Simulation summary

[r2SCAN meta-GGA] tellurium [P2_12_12_1, No. 19], substitutional bismuth (BiTe) (site 2 of 4), 1 in 32: lattice constant a = 7.570 Å, lattice constant b = 8.543 Å, lattice constant c = 9.609 Å, mean distance from the doped site to its 3 nearest neighbours = 3.041 Å, change in volume per atom = -1.237 %
[DSH] Ba2Sc2O5 [P4/mmm], Ti substituting for Sc, 1 in 8: theoretical widest gap near the Fermi level = 2.770 eV, theoretical gap between filled and empty levels = 0.000 eV
[GGA-PBEsol] (100)-oriented PrAu2Si2 surface [I4/mmm, No. 139], 4.2 Å film: spin polarisation near the Fermi level = 78.72 %, largest spin moment on one atom = 2.176 μB
[BEEF-vdW] In7PAs4Sb2 [R3m, No. 160], neutral arsenic-on-indium antisite defect (AsIn) (site 3 of 7), 42-atom cell, from the pure elements (remark: doubtful: it includes the strain energy of another functional's geometry): formation energy = 0.95 eV
[HSE06 hybrid DFT] MgSc3Ni8 [Cm, No. 8], palladium incorporated on the nickel sublattice (PdNi) (site 1 of 4), 1 in 24: substitution energy = -0.64 eV
[HSE06 hybrid DFT] (11-20)-oriented Zr3C surface [R-3m, No. 166], 8.1 Å film (remark: doubtful: it includes the strain energy of another functional's geometry): surface energy = 2.15 J/m²
[PET-OMat-S (machine-learned potential)] CaYAuAg [F-43m, No. 216]: bulk modulus = 58 GPa
[HSE06 hybrid DFT] Ir7Rh3 [C2/m] (remark: doubtful: it includes the strain energy of another functional's geometry): formation energy = -0.01 eV per atom
[HSE06 hybrid DFT] Cr3C [Pnma, No. 62]: density of states within about 0.4 eV of the Fermi level = 0.505 states/eV per atom
[r2SCAN meta-GGA] Sr4Pd4Au4As4Bi3Sb [I4mm, No. 107]: formation energy = -0.62 eV per atom
[GGA-PBEsol] Nb3VO10 [P1]: volume = 11.5 Å³ per atom
[r2SCAN meta-GGA] Hf2VC3 [I4/mmm, No. 139], phosphorus incorporated on the carbon sublattice (P(C)) (next to 2 Hf and 4 V), 1 in 15: substitution energy = -0.65 eV
[GGA-PBEsol] ScRhAs [Pnma], (001) surface, 11.2 Å film: surface energy = 1.86 J/m²
[r2SCAN meta-GGA] cubic antiperovskite Ca3GeO [Pm-3m], H substituting for O, 1 in 7: lattice constant a = 4.725 Å, mean distance from the doped site to its 6 nearest neighbours = 2.441 Å, change in volume per atom = 0.633 %
[OFR2] Ti5In11 [P4mm, No. 99], germanium incorporated on the indium sublattice (GeIn) (site 6 of 7), 1 in 22 (remark: doubtful: it includes the strain energy of another functional's geometry): substitution energy = 0.02 eV
[r2SCAN meta-GGA] TiW2NbO8, (010)-oriented film, about 10 Å thick (on the ordered crystal's own axes), with Se for the outermost O: density of states within about 0.2 eV of the Fermi level = 0.487 states/eV per atom
[WC] (110)-oriented ZrPbO4 surface [I4_1/a, No. 88], 7.4 Å film: ionization energy = 6.20 eV
[HSE06 hybrid DFT] (0001)-oriented Ag2ZrCl6 surface [R-3, No. 148], 5.8 Å film: surface energy = 0.00 J/m²
[DFT-LDA] MoWFe6Si4 [I4/mmm, No. 139] (remark: doubtful: it includes the strain energy of another functional's geometry): energy of mixing from WFe3Si2 and MoFe3Si2 in the P4/mmm structure = -0.642 meV/atom
[r2SCAN meta-GGA] β1-Cu3Al, silicon incorporated on the aluminum sublattice (SiAl), 1 in 8: lattice constant a = 5.774 Å, mean distance from the doped site to its 8 nearest neighbours = 2.442 Å, change in volume per atom = -0.401 %
[r2SCAN meta-GGA] (10-10)-oriented MgZr3 surface [R-3m, No. 166], 9.1 Å film: theoretical band gap = 0.00 eV
[PET-MAD-S 1.6 (machine-learned potential)] In2F3 [C2/m, No. 12]: volume = 18.0 Å³ per atom
[r2SCAN meta-GGA] CoCuSn2 [P-6m2, No. 187]: lowest optical phonon at the zone centre (negative if imaginary) = 78.66 cm⁻¹
[MS1] NaCl-type cadmium(II) selenide, lithium incorporated on the cadmium sublattice (LiCd), 1 in 16: theoretical gap between filled and empty levels = 0.000 eV